Computed values

Crystal & Symmetry & Functional & Formation energy per atom [eV/atom] & lab value \\
\hline
BiRb$_{3}$Se$_{3}$ & P2$_{1}$3 & HSEsol & -1.03 & - \\
NpSr$_{2}$LiO$_{6}$ & P2$_{1}$/c & PBE & -2.73 & - \\
U$_{2}$O$_{2}$Te & P$\bar{3}$m1 & r2SCAN & -2.67 & - \\
cubic K$_{3}$Sb & - & r2SCAN & -0.54 & K3Sb (phase not stated): formation enthalpy -188.4 kJ/mol, or -0.4882 eV/atom \\
MgTiO$_{4}$H$_{2}$ & P2$_{1}$/c & r²SCAN+D3 & -2.43 & - \\
Lu$_{2}$Na$_{3}$Cl$_{9}$ & P1 & r²SCAN+rVV10 & -2.41 & - \\
La$_{2}$BrCl$_{2}$ & C2/m & r²SCAN+rVV10 & -2.12 & - \\
Ga$_{8}$NiSc$_{2}$ & P4/mmm & r2SCAN & -0.49 & - \\
TiCs$_{2}$Sb$_{2}$S$_{6}$ & P$\bar{3}$ & r²SCAN+rVV10 & -1.05 & - \\
Ni$_{17}$Pr$_{2}$ & P6$_{3}$/mmc & r2SCAN & -0.12 & - \\
Cu$_{3}$NaS$_{2}$ & P$\bar{3}$m1 & HSE06 & -0.54 & - \\
Te$_{2}$S$_{7}$ & C2 & r²SCAN+rVV10 & 0.04 & - \\
W$_{2}$AcRbO$_{8}$ & I$\bar{4}$ & HSE06 & -2.56 & - \\
AgPd(SeO4)2 & P-1 & r2SCAN & -0.52 & - \\
KAgO2 & Cmcm & LDA & -0.92 & - \\
Rb$_2$LiP & Cmcm & LAK & -0.47 & - \\
Cu$_{3}$SbS$_{3}$ & R$\bar{3}$ & r2SCAN & -0.21 & Cu3SbS3 (phase not stated): formation enthalpy -189.3 kJ/mol (298 K, EMF) \\
Si2O3Cl2 & P321 & vdW-DF-cx & -2.29 & - \\
PbO$_{2}$ & P4$_{2}$/nmc & PBE & -0.74 & PbO2 (tetragonal, P42/mnm): formation enthalpy -277 kJ/mol \\
ZrCu2P2 & P-3m1 & HSEsol & -0.80 & - \\
Mo$_{2}$CoKO$_{8}$ & P$\bar{3}$m1 & r2SCAN & -1.97 & - \\
Tl2MoO4 & C2 & r2SCAN & -1.68 & - \\
Pb$_{3}$Ca$_{5}$Sr & Imm2 & r2SCAN & -0.69 & - \\
FeNiLiO$_{4}$ & P2/m & r2SCAN & -1.47 & - \\
Al$_{2}$Hg$_{5}$Br$_{8}$ & P$\bar{1}$ & r²SCAN+D4 & -0.82 & - \\
PdK$_{3}$As & Cmcm & PBE & -0.25 & - \\
WZn3 & Pm-3m & r2SCAN & 0.11 & - \\
cubic PbTiO3 & Pm-3m & r2SCAN & -2.51 & PbTiO3 (distorted CaTiO3 type, P4mm): formation enthalpy -286.5 kcal/mol (298 K) \\
CrTa$_{4}$B$_{3}$ & I4/mcm & r2SCAN & -0.67 & - \\
AlZrOs$_{2}$ & Fm$\bar{3}$m & r2SCAN & -0.49 & - \\
KInSn2 & I-42d & r2SCAN & -0.25 & - \\
Ni$_{2}$NaTeO$_{6}$ & C2 & r²SCAN+rVV10 & -1.32 & - \\